Computed values

PBEsol run on CoAsTe [#198], arsenic-site sulfur, substitution level 1/16 finished: energy of substitution = -0.09 eV
HSE06 run on MnCoGe [P63/mmc], Rh substituting for Co, 1 in 12 (remark: doubtful: it includes the strain energy of another functional's geometry) finished: energy of substitution = -1.42 eV
r2SCAN run on Cr5Ge3C [P63/mcm], Mn substituting for Cr (8-fold site), 1 in 20 (remark: doubtful) finished: energy of substitution = -1.01 eV
HSE06 run on Mo2IrCo [P4/mmm], Mn substituting for Co, 1 in 8 finished: energy of substitution = 1.40 eV
r2SCAN+D3(BJ) run on MoSTe [#62], sulfur-site nitrogen, substitution level 1/8 finished: energy of substitution = 1.69 eV
r2SCAN run on Ca2Zn3Al [#194], zinc-site gold, substitution level 1/18 finished: energy of substitution = -1.02 eV
PET-MAD-S 1.6 (machine-learned potential) run on Ta2Co [#140], tantalum-site antimony, substitution level 1/16 finished: energy of substitution = 0.55 eV
PBEsol run on Sn2Mo2S7Te [#8], molybdenum-site tungsten, substitution level 1/6 finished: energy of substitution = 0.15 eV